Computed values

HSE06 on r²SCAN geometries predicts that a Zn atom (bonded to 4 O; 3.23 Å from the defect) at an O vacancy holding one H (charge +1; as H on metal; the missing O was bonded to 1 In, 1 Ga and 1 Zn; nearest metals Ga at 1.6 Å, In at 2.1 Å, Zn at 2.4 Å, Zn at 3.2 Å and Zn at 3.3 Å) in amorphous oxide with a metal composition of In:Ga:Zn = 1:1:2 (remark: such values missed their lab check; a learned potential made the glass; the sign means little, as η is near 1) has a nuclear quadrupole coupling constant C_Q of ⁶⁷Zn of 33.6 MHz.

transition-state theory on HSE06-D3(BJ)//r²SCAN+rVV10 predicts that the reaction Mo(CO)6 → MoC6O6(NH2)* (in which the surface's Si-N bond parts, with what it took from the surface in brackets) on a-Si₃N₄ surface bearing 4.3 NH₂ groups and 4.3 NH groups per nm² (10 Pa gas pressure, 1.16 nm² cell) (remark: r2SCAN+rVV10 missed its lab check on sticking probabilities; its edge-sharing tetrahedra may be unusually reactive; one patch of a glass that a learned potential made; the product can fall back, so it assumes a further step that takes 1 s; the slab has a lower form; with estimated vibrations) has a log10 of the net rate per site in s⁻¹ at 150 °C, ignoring competing reactions of -11.6, a log10 of the net rate per site in s⁻¹ at 250 °C, ignoring competing reactions of -9.4, a log10 of the net rate per site in s⁻¹ at 350 °C, ignoring competing reactions of -8.2 and a log10 of the net rate per site in s⁻¹ at 450 °C, ignoring competing reactions of -8.6.

RPBE//rev-vdW-DF2 gives the reaction Ir(CH2CHCH2)(CO)3* + H* → Ir(CO)3* + CH3CHCH2* on Ir(211) precovered with 5.5 H per nm² (1.82 nm² cell) (remark: only an estimate, as no saddle converged; the clean surface's value is doubtful) a ΔEa,app (covered − clean), with gas-phase reference states of 1.30 eV.

DFT-PBEsol gives a 4-atom Ru cluster on α-cristobalite SiO2(101) with 4.9 F per nm² (unreacted with the surface) (remark: the same calculation in r2SCAN+rVV10 missed its lab check; rests on an intact structure that is metastable against reacting with the surface; the flat form may be barely stable, or a saddle) an energy of the heaped or upright form less the flat-lying form of -0.09 eV.

harmonic transition-state theory on rev-vdW-DF2 gives the reaction CCCHCHCCHO* + O* → CCCHCHCCO* + OH* on Mo(111) (remark: this method missed its lab check on barriers) a log10 k_fwd (s⁻¹ per site, unit coverages) at 200 °C of 3.6, a log10 k_fwd (s⁻¹ per site, unit coverages) at 300 °C of 5.3, a log10 k_fwd (s⁻¹ per site, unit coverages) at 400 °C of 6.5 and a log10 of the backward rate constant in site⁻¹ s⁻¹ at 300 °C and unit coverages of 5.0.

HSE06 on r²SCAN geometries predicts that an O atom (bonded to 1 In and 3 Zn; 2.84 Å from the defect) at an O vacancy holding one H (charge +1; as H on metal; the missing O was bonded to 1 Ga and 2 Zn; nearest metals Zn at 1.9 Å, Zn at 2.1 Å, Ga at 2.1 Å, Zn at 2.8 Å and In at 3.3 Å) in amorphous InGaZnO4 (remark: such values missed their lab check; a learned potential made the glass; includes a lasting rearrangement of the glass) has a ¹⁷O QCC (C_Q) of -1.54 MHz.

rev-vdW-DF2 + harmonic transition-state theory gives outward hopping of atomic N at the Ru(0001) facet (N coverage 10.5 atoms/nm² (6 per cell), most weakly bound atom moving from its most stable subsurface site (depth ≤ 2.15 Å) to its most stable surface site, the rest staying adsorbed) (remark: not checked against measurements) a lg(k/s⁻¹) at 200 °C of -1.5, a lg(k/s⁻¹) at 300 °C of 1.1 and a lg(k/s⁻¹) at 400 °C of 2.9.

LDA on r²SCAN+rVV10 geometries predicts that a Wulff-shaped particle of θ (C2/m) Al2O3 (bare, from bulk and surface energies alone) (remark: the same calculation in r2SCAN+rVV10 missed its lab check) has an equivalent sphere diameter below which it is more stable than the α (corundum, R-3c) phase (at that phase's density) of 2.3 nm.

HSE06-D3(BJ)//r²SCAN+rVV10 gives the reaction Al* + 3 F* + HI(g) → Al vacancy + AlF2I(g) + HF(g) at a top Al atom (originally bonded to 4 F and 2 O) on glassy AlOF (surface: rebuilt, cell area: 1.39 nm²) (remark: r2SCAN+rVV10 missed its lab check on which materials etch; one site of one small amorphous model) an energy change of the overall reaction per etched atom of 5.49 eV.

DFT-r2SCAN gives a Zn atom (bonded to 4 O and 1 H; to 4 O without the defect; 2.23 Å from the defect) at interstitial H (charge -1; as H on metal; nearest metals Zn at 1.6 Å, Zn at 1.7 Å, Zn at 2.2 Å, Zn at 2.8 Å and Zn at 3.2 Å) in amorphous GaZnO_x (Ga/Zn = 1/5) (remark: not checked against measurements; a learned potential made the glass; usually not the lowest form at this charge; includes a lasting rearrangement of the glass; without the cell's charged background, about 0.2 eV higher per unit of positive charge; with the core hole its sign may differ) a Zn 1s binding energy shift without final-state effects, relative to the Zn average in the defect-free film of -0.12 eV and a Zn 1s binding energy shift in the initial-state approximation, relative to the same atom without the defect of 0.00 eV.

r²SCAN with HSE06 band edges + a hydrogenic model with r²SCAN's band mass predicts that interstitial As in α-Ga2O3 in R-3c (remark: a lower state may be missing; the host's gap may be too narrow) has an ε(0/+) − Ev of 4.62 eV and an Ec − ε(0/+) of 0.02 eV.

r²SCAN+rVV10 on rescaled PBEsol geometries predicts that the A step, running along a close-packed direction and exposing a square microfacet, on N-terminated (111) terraces of TiN in Fm3̄m, No. 225 (unreconstructed single-layer step, vicinal (113) surface, terrace width 4.3 Å, most stable edge termination in PBEsol at mid-range chemical potentials, lowest-coordinated atom 3-fold N, deficit of 0.33 N atoms per period relative to bulk plus terraces) (remark: this method missed its lab check; the unreconstructed terrace may be unstable against steps) has a formation energy per step period at the center of the chemical potential range bounded by the pure elements of -400 meV, a ledge energy per unit length at the centre of the chemical potential window set by the pure elements of -133.7 meV/Å, a ledge energy per edge period in equilibrium with a pure titanium reservoir of -1082 meV and a ledge energy per edge period in equilibrium with a pure nitrogen reservoir of 281 meV.

r²SCAN+rVV10 gives the Ti/o-ZrO₂/Ti stack in short circuit ((001)-oriented Pca2_1 film, (0001)-oriented metal) (8 cation planes thick, hcp Ti strained to fit the film, abrupt single-domain model, polarization counted from cubic fluorite, at the interface that the polarization points away from) (remark: not checked against measurements; the film became distorted at an interface) a film–electrode spacing, measured from the outermost cations to the first electrode plane of 2.75 Å, an out-of-plane buckling of the electrode's atomic layer adjacent to the film of 0.31 Å, a σ_Bader (electrode half next to the interface) of 5.84 e/nm², a mean O Bader charge (outermost O sites of the film) of -1.40 e and a maximum height of the film's O atoms above its outermost cation plane of 1.70 Å.

rev-vdW-DF2 gives Sc₅Cl₈ in C2/m, No. 12 (remark: not checked against measurements; has imaginary modes; open d shells are described poorly without a U) a ΔHf(298 K) from Sc(s) and Cl₂(g, 1 bar), harmonic approximation of -1.950 eV/atom.

r²SCAN on PBEsol geometries predicts that antisite mixing between the sublattices of IrSi in Pnma, No. 62 (chemical long-range order 0.90 on a scale from 0 for random to 1 for ordered) (remark: a cell changed shape, which a film might not allow) has a N(EF) of 0.28 states/(eV atom) and an excess energy per atom over the defect-free crystal of 0.107 eV/atom.

DFT-r2SCAN gives an O atom (bonded to 4 In; 2.71 Å from the defect) at an O vacancy holding two H (charge 0; as two H on metals; the missing O was bonded to 4 In; nearest metals In at 1.8 Å, In at 2.4 Å, In at 2.5 Å, In at 3.1 Å and In at 3.7 Å) in amorphous In2O3 (remark: not checked against measurements; a learned potential made the glass; with the core hole its sign may differ) an O 1s binding energy shift without final-state effects, relative to the O average in the defect-free film of 0.46 eV and an O 1s binding energy shift in the initial-state approximation, relative to the same atom without the defect of -0.07 eV.

r²SCAN+rVV10 predicts that single Sn adatom on a free-standing pristine hexagonal SiO₂ bilayer (at its final position after adsorption) (remark: this method missed its lab check) has an atom–sheet distance, measured from the sheet's mid-plane of 4.90 Å.

HSE06 ΔSCF on r²SCAN+rVV10 geometries gives a C atom (in C3H9Si; bonded to 3 H and Si; one of 3 alike) of reacted SiMe3Cl (split into C3H9Si (on O) and Cl (on Mg)) on bare MgO(100) (coverage 0.71 per nm²) (remark: not checked against measurements; other products may be lower) a C 1s CLS (ref.: C bonded to 3 H and 1 Si in gas-phase TMSCl) of -1.49 eV.

RPBE on r²SCAN geometries predicts that a Li_Ru center in RuAl in Pm3̄m, No. 221 (remark: not checked against measurements) has a dissolution energy of Li with elemental bulk Li and Ru as reference states of 0.51 eV.

r²SCAN+rVV10 predicts that a rocksalt-structured MgO/BeO superlattice with (110) interfaces (3 and 1 cation planes in turn, stress-free, space group Pm, pseudocubic axes a ≤ b) (remark: not checked against measurements) has an average a-axis polar displacement of magnesium atoms of 0.029 Å, a polar displacement parallel to b averaged over magnesium sites of 0.029 Å, an average Mg polar off-centering along c of 0.119 Å and an ionic polarization calculated from formal charges of 54.4 μC/cm².

RPBE-D3//r²SCAN+rVV10 gives AlMe2(OiPr) adsorbed on bare Si0.5Ge0.5(100), with buckled dimers (p(2×2)) (molecular adsorption, coverage 0.82 nm⁻²) (remark: the same calculation in r2SCAN+rVV10 missed its lab check; one random arrangement of the alloy; counts from the monomer, though the vapour can be largely dimers; at best metastable, as a reacted form is lower in r2SCAN+rVV10) a binding energy to the surface (negative if bound) of -2.00 eV.

r²SCAN+rVV10 on rescaled rev-vdW-DF2 geometries predicts that Si-terminated tetragonal WSi₂(112) with one W atom 5.1 Å below the surface replaced by Ge (remark: the same calculation in rev-vdW-DF2 missed its lab check on pure metals) has a formation energy of substitutional Ge on the W site (referenced to the elemental solids) of 4.51 eV.

r²SCAN with HSE06 band edges predicts that a Ni_Zr center in tetragonal ZrO₂ (optimal growth conditions for doping, Ni at -1.31 eV and Zr at -8.96 eV on a chemical-potential scale where the pure elements are 0) (remark: not checked against measurements) has a defect formation energy at the valence band maximum (q = +5) of -4.28 eV, a defect formation energy at the valence band maximum (q = +4) of -3.35 eV, a defect formation energy at the valence band maximum (q = +3) of -1.59 eV, a defect formation energy at the valence band maximum (q = +2) of -0.14 eV, a defect formation energy at the valence band maximum (q = +1) of 1.72 eV and a defect formation energy at the valence band maximum (q = 0) of 2.90 eV.

B2GP-PLYP-D3(BJ)//ωB97X-D3(BJ) gives gaseous MgH(OMe) (name: hydrido(methoxo)magnesium) (remark: not checked against measurements) an ionisation energy (vertical) of 9.71 eV, an adiabatic ionization energy (AIE) of 9.22 eV, an EA (adiabatic) of 0.14 eV and a vertical photodetachment energy of the anion of 0.73 eV.

DD-r²SCAN gives vanadium (V, which isn't a vacancy) on Si's site in diamond cubic Si in Fd-3m (net spin 1 μB at charge 0 and 2 μB at charge -1) (remark: the spin is unsure) an ε(−/0) − Ev of 0.22 eV and an Ec − ε(−/0) of 0.93 eV.

DFT-r2SCAN gives a C_Al center in zinc-blende AlAs in F4̄3m, No. 216 a number of unpaired electrons per defect of charge +1 of 0.0, a number of unpaired electrons per defect of charge 0 of 1, a number of unpaired electrons per defect of charge -1 of 0.0 and a local magnetic moment on the C atom in charge state 0, within its PAW sphere of 0.16 μB.

LAK on r²SCAN geometries gives an O atom (bonded to 1 In and 2 Zn; to 1 In, 1 Ga and 2 Zn without the defect; 2.49 Å from the defect) at an O vacancy holding two H (charge +2; as one H on metal and a hydroxyl; the missing O was bonded to 2 In, 1 Ga and 1 Zn; nearest metals Zn at 2.0 Å, Ga at 2.1 Å, In at 2.5 Å, In at 2.9 Å and Ga at 3.2 Å) in amorphous oxide with a metal composition of In:Ga:Zn = 1:2:1 (remark: such values missed their lab check; a learned potential made the glass) a ¹⁷O QCC (C_Q) of 4.64 MHz.

optB88-vdW//rev-vdW-DF2 gives TaNI₃* + H* → TaNI₂* + HI* on the N-terminated ε-TaN(101̄1) surface (remark: this method puts whole depositions too far uphill) an energy change of the surface reaction, each species adsorbed on its own of 1.76 eV.

B2GP-PLYP-D3(BJ)//ωB97X-D3(BJ) predicts that the reaction Ru(C₂H₄)(CO)(g) → Ru(C₂H₄)(g) + CO(g) (remark: not checked against measurements; a ground state's spin is unsure) has a bond strength (BDE, 0 K) of 2.33 eV.

LAK on r²SCAN geometries predicts that an O atom (bonded to 2 In and 2 Zn; 3.21 Å from the defect) at interstitial H (charge +1; as a hydroxyl; nearest metals Zn at 2.6 Å, Ga at 2.7 Å, Zn at 2.8 Å, Zn at 2.8 Å and In at 2.9 Å) in amorphous oxide with a metal composition of In:Ga:Zn = 5:1:6 (remark: such values missed their lab check; a learned potential made the glass) has a ¹⁷O QCC (C_Q) of 2.94 MHz.

HSE06 on r²SCAN+rVV10 geometries gives rock salt GaN with Lu on 4.17% of the cation sites (stress-free, one quasi-random Ga46Lu2N48 cell) (remark: this method missed its lab check) a calculated energy gap (counting any defect levels) of 1.82 eV.

CCSD(T)//ωB97X-D3(BJ) predicts that the reaction RuCl₂Br(g) + e⁻ → RuCl₂⁺(g) + Br⁻(g) + e⁻ (remark: not checked against measurements) has a minimum energy thermochemically required for the reaction at 0 K of 8.40 eV.